Computed values

| formula | space group | theory | lowest optical vibration at Γ [cm⁻¹] | highest vibration at Γ, without the longitudinal shift [cm⁻¹] |
|---|---|---|---|---|
| Sc$_{2}$SnO$_{2}$ | #139 | DFT (r2SCAN) | 58 | 627 |
| Mn5B6 | Cmmm | DFT (r2SCAN) | 154 | 884 |
| YAu$_{3}$Ga$_{2}$ | #62 | DFT (r2SCAN) | 4 | 248 |